First-principles data

crystal  space group  case  method  result
MnHf4S8  F-43m  wavelength: 555, thickness: 200  r2SCAN+rVV10  yellowness b* -15; chroma C* 15; share of sunlight that a flat surface absorbs 71 %; transmittance of daylight through a film 200 nm thick 34 %; width of the hyperbolic range of photon energy 0.00 eV; contrast of the reflectance between polarisations at 555 nm 0 points
tetragonal Na5Ca3SbN  #99  wavelength: 800, thickness: 10  r2SCAN  yellowness b* 6; chroma C* 22; share of sunlight that a flat surface absorbs 43 %; transmittance of daylight through a film 10 nm thick 78 %; width of the hyperbolic range of photon energy 0.00 eV; contrast of the reflectance between polarisations at 800 nm 2 points
HfZrN2  R-3m  wavelength: 633, thickness: 10  r2SCAN  yellowness b* 6; chroma C* 7; share of sunlight that a flat surface absorbs 38 %; transmittance of daylight through a film 10 nm thick 26 %; width of the hyperbolic range of photon energy 0.00 eV; contrast of the reflectance between polarisations at 633 nm 30 points
Pr2AlGe4  Pnma  wavelength: 633, thickness: 10  PBEsol  yellowness b* 2; chroma C* 2; share of sunlight that a flat surface absorbs 37 %; transmittance of daylight through a film 10 nm thick 19 %; width of the hyperbolic range of photon energy 0.00 eV; contrast of the reflectance between polarisations at 633 nm 3 points
orthorhombic K2AgAu2  #71  wavelength: 633, thickness: 10  PBEsol  yellowness b* -1; chroma C* 7; share of sunlight that a flat surface absorbs 48 %; transmittance of daylight through a film 10 nm thick 52 %; width of the hyperbolic range of photon energy 1.51 eV; contrast of the reflectance between polarisations at 633 nm 61 points
ZnIn22SnO32  P-42m  wavelength: 555, thickness: 200  r2SCAN+rVV10  yellowness b* 5; chroma C* 17; share of sunlight that a flat surface absorbs 73 %; transmittance of daylight through a film 200 nm thick 10 %; width of the hyperbolic range of photon energy 0.00 eV; contrast of the reflectance between polarisations at 555 nm 1 points
tetragonal ScAg3  #139  wavelength: 633, thickness: 10  r2SCAN  yellowness b* 4; chroma C* 7; share of sunlight that a flat surface absorbs 42 %; transmittance of daylight through a film 10 nm thick 39 %; width of the hyperbolic range of photon energy 0.00 eV; contrast of the reflectance between polarisations at 633 nm 17 points
TaSe3  P21/m  wavelength: 633, thickness: 10  r2SCAN  yellowness b* 2; chroma C* 2; share of sunlight that a flat surface absorbs 60 %; transmittance of daylight through a film 10 nm thick 30 %; width of the hyperbolic range of photon energy 0.00 eV; contrast of the reflectance between polarisations at 633 nm 22 points
orthorhombic Be5Si3  #63  wavelength: 633, thickness: 10  r2SCAN  yellowness b* -4; chroma C* 4; share of sunlight that a flat surface absorbs 51 %; transmittance of daylight through a film 10 nm thick 27 %; width of the hyperbolic range of photon energy 0.00 eV; contrast of the reflectance between polarisations at 633 nm 8 points
orthorhombic Li3GaGe2  #63  wavelength: 633, thickness: 10  r2SCAN  yellowness b* -2; chroma C* 2; share of sunlight that a flat surface absorbs 39 %; transmittance of daylight through a film 10 nm thick 38 %; width of the hyperbolic range of photon energy 1.21 eV; contrast of the reflectance between polarisations at 633 nm 61 points
TaCrGe  P-62m  wavelength: 633, thickness: 10  PBEsol  yellowness b* -1; chroma C* 6; share of sunlight that a flat surface absorbs 41 %; transmittance of daylight through a film 10 nm thick 12 %; width of the hyperbolic range of photon energy 0.00 eV; contrast of the reflectance between polarisations at 633 nm 1 points
orthorhombic YTe3  #63  wavelength: 633, thickness: 10  r2SCAN+rVV10  yellowness b* 16; chroma C* 24; share of sunlight that a flat surface absorbs 42 %; transmittance of daylight through a film 10 nm thick 71 %; width of the hyperbolic range of photon energy 1.92 eV; contrast of the reflectance between polarisations at 633 nm 56 points
trigonal Hf4V3C3Cl7F  #156  wavelength: 555, thickness: 200  r2SCAN  yellowness b* 2; chroma C* 2; share of sunlight that a flat surface absorbs 72 %; transmittance of daylight through a film 200 nm thick 6 %
tetragonal Co2Ti10N5TeI2  #115  wavelength: 555, thickness: 200  r2SCAN  yellowness b* 4; chroma C* 6; share of sunlight that a flat surface absorbs 54 %; transmittance of daylight through a film 200 nm thick 0.00 %; width of the hyperbolic range of photon energy 0.00 eV; contrast of the reflectance between polarisations at 555 nm 0 points
rhombohedral Cu5Al9TiS20  #166  wavelength: 555, thickness: 200  r2SCAN  yellowness b* -4; chroma C* 5; share of sunlight that a flat surface absorbs 71 %; transmittance of daylight through a film 200 nm thick 10 %; width of the hyperbolic range of photon energy 0.00 eV; contrast of the reflectance between polarisations at 555 nm 3 points
tetragonal Ba4RuSi  #129  wavelength: 633, thickness: 10  r2SCAN  yellowness b* 9; chroma C* 9; share of sunlight that a flat surface absorbs 53 %; transmittance of daylight through a film 10 nm thick 49 %; width of the hyperbolic range of photon energy 0.00 eV; contrast of the reflectance between polarisations at 633 nm 9 points
orthorhombic Al20Si4P15  #51  wavelength: 555, thickness: 200  r2SCAN  yellowness b* -3; chroma C* 5; share of sunlight that a flat surface absorbs 70 %; transmittance of daylight through a film 200 nm thick 7 %; width of the hyperbolic range of photon energy 0.35 eV; contrast of the reflectance between polarisations at 555 nm 13 points
HfTa6O12  Imm2  wavelength: 555, thickness: 200  r2SCAN  yellowness b* 2; chroma C* 2; share of sunlight that a flat surface absorbs 71 %; transmittance of daylight through a film 200 nm thick 1 %; width of the hyperbolic range of photon energy 0.20 eV; contrast of the reflectance between polarisations at 555 nm 9 points
trigonal AgAuHg  #156  wavelength: 633, thickness: 10  r2SCAN+rVV10  yellowness b* 6; chroma C* 6; share of sunlight that a flat surface absorbs 19 %; transmittance of daylight through a film 10 nm thick 33 %; width of the hyperbolic range of photon energy 0.00 eV; contrast of the reflectance between polarisations at 633 nm 9 points
orthorhombic LiRu7N  #44  wavelength: 633, thickness: 10  r2SCAN  yellowness b* -1; chroma C* 1; share of sunlight that a flat surface absorbs 31 %; transmittance of daylight through a film 10 nm thick 8 %; width of the hyperbolic range of photon energy 0.00 eV; contrast of the reflectance between polarisations at 633 nm 3 points
rhombohedral Ti3Ta3N7  #146  wavelength: 633, thickness: 10  PBEsol  yellowness b* 29; chroma C* 29; share of sunlight that a flat surface absorbs 36 %; transmittance of daylight through a film 10 nm thick 49 %; width of the hyperbolic range of photon energy 0.00 eV; contrast of the reflectance between polarisations at 633 nm 7 points